First-principles data

Calculations on Si substituting for Co at the coincidence interface of B20 CoSi(001) with TiN(001) (one antisite atom per 0.77 nm², matched at 4:9 surface cells, rotated by 0°, TiN strained by -2.4% and -2.4%) with r2SCAN meta-GGA (remark: not checked against measurements; an idealized interface, with no sites tried inside the TiN; r2SCAN probably overstates its magnetism; the host has moments that may be an artifact; the interface was relaxed in a higher electronic state) yield a free-surface segregation energy from a substitutional site in bulk CoSi (negative if bound) (antisite atom on the TiN fracture surface) of -1.03 eV.
Calculations on Co(CO)3(NO)_ad → Co(CO)3_ad + NO_ad on Co-precovered CoSi2(111) (Si-term., 5.4 Co_ad/nm²) (1.12 nm² surface supercell) with r2SCAN+rVV10//rev-vdW-DF2 (remark: the same calculation in rev-vdW-DF2 missed its lab check on clean surfaces' barriers; may include the slab's own magnetism; an adsorbed state may be short-lived; it may split as it lands) yield an activation barrier from the adsorbed reactant of 0.66 eV.
With LAK with a full core hole on r2SCAN geometries, we obtain for an O atom (neighbours In at 2.04 Å (which has 6 O), Zn at 2.09 Å (5 O), In at 2.23 Å (6 O), In at 2.26 Å (7 O)) in amorphous indium gallium zinc oxide with an atomic ratio of In:Ga:Zn = 2:1:1 (quenched, defect-free, sample ID 8, 1 eV broadening applied, energy calibrant: measured ZnO peak) (remark: such values missed their lab check; a learned potential made the glass) an onset of the O K-edge absorption (where the cross-section reaches 0.25 Mb) of 531.34 eV, a centroid of the O K-edge absorption (over 528 to 548 eV) of 538.57 eV, a peak energy of the O K-edge absorption (1st of 5 peaks) of 533.0 eV, a peak energy of the O K-edge absorption (2nd of 5 peaks) of 534.9 eV, a peak energy of the O K-edge absorption (3rd of 5 peaks) of 537.2 eV and a peak energy of the O K-edge absorption (4th of 5 peaks) of 540.8 eV.
With ωB97X-D3(BJ), we obtain for the gas-phase ligand exchange Ti(N(CH3)2)3Cp + AlH3 → TiH(N(CH3)2)3 + AlH2Cp a transition-state entropy at 298 K and 1 bar (relative to the separated reactants, singlet path, step 1 of 2) of -166.2 J/(mol K) and a zero-point contribution to the transition-state enthalpy (relative to the separated reactants, singlet path, step 1 of 2) of 9.3 kJ/mol.
With HSE06 hybrid DFT, we obtain for N on O's site next to Zn on Sn's site in rutile SnO2 in P42/mnm (charge -2, spin 1/2, about C2v symmetry, nucleus: O with 2 Sn at 1.98 to 2.00 Å and 1 Zn at 2.14 Å, 2.95 Å from the atom with the most spin, mean of 4 alike) (remark: the sign means little, as η is near 1) a quadrupole coupling eQVzz/h of ¹⁷O of 5.85 MHz and a field-gradient asymmetry η of 0.96.
With transition-state theory with Eckart tunneling on PW6B95-D3(BJ)//ωB97X-D3(BJ), we obtain for the gas-phase protolysis SnH2Cl2 + H2 → SnH3Cl + HCl (remark: the same calculation in ωB97M-V missed its lab check on rates) a log10 of the rate constant in cm³ molecule⁻¹ s⁻¹ (100 °C, high-pressure limit) of -35.7, a log10 of the rate constant in cm³ molecule⁻¹ s⁻¹ (200 °C, high-pressure limit) of -30.7, a log10 of the rate constant in cm³ molecule⁻¹ s⁻¹ (300 °C, high-pressure limit) of -27.4 and a log10 of the rate constant in cm³ molecule⁻¹ s⁻¹ (400 °C, high-pressure limit) of -25.0.
With transition-state theory with Eckart tunneling on PW6B95-D3(BJ)//ωB97X-D3(BJ), we obtain for the gas-phase protolysis NbCp(CO)4 + CH3OH → Nb(CH3O)(CO)4 + CpH (remark: the same calculation in ωB97M-V missed its lab check on rates) a log10 of the rate constant in cm³ molecule⁻¹ s⁻¹ (100 °C, high-pressure limit) of -32.8, a log10 of the rate constant in cm³ molecule⁻¹ s⁻¹ (200 °C, high-pressure limit) of -29.0, a log10 of the rate constant in cm³ molecule⁻¹ s⁻¹ (300 °C, high-pressure limit) of -26.4 and a log10 of the rate constant in cm³ molecule⁻¹ s⁻¹ (400 °C, high-pressure limit) of -24.6.
Calculations on a Ga atom (bonded to 4 O; 3.31 Å from the defect) at interstitial H (charge +1; as a hydroxyl; nearest metals Ga at 2.4 Å, Ga at 2.5 Å, In at 2.5 Å, Ga at 2.7 Å and Ga at 3.3 Å) in amorphous In-Ga oxide (In:Ga = 1:5) with r2SCAN meta-GGA (remark: not checked against measurements; a learned potential made the glass; without the cell's charged background, about 0.2 eV higher per unit of positive charge; with the core hole its sign may differ) yield an initial-state Ga 1s binding-energy shift (relative to its element's mean in the defect-free film) of -0.02 eV and an initial-state Ga 1s binding-energy shift (relative to the same atom without the defect) of -0.03 eV.